Computed values

| formula | space group | theory | remark | E_form [eV/atom] |
|---|---|---|---|---|
| Ca2Rh3Co | R-3m | optB88-vdW | doubtful: it includes the strain energy of another functional's geometry | -0.43 |
| InYSe2 | Amm2, no. 38 | r²SCAN | - | -1.41 |